1. CoCu₅Al₄(0 1 0) surface (No. 12), 4.0 Å thick: DFT-r2SCAN (remark: doubtful) density of states within about 0.2 eV of the Fermi energy 0.485 states/eV per atom